Simulation summary

* Al4Zn4Mg3Cu5LiSe16 (P1, triclinic): DD-r2SCANH with spin-orbit coupling computed band gap 2.32 eV
* TcSn2Zr12SiO32 (C2, monoclinic): DFT-HSE06 computed band gap 2.98 eV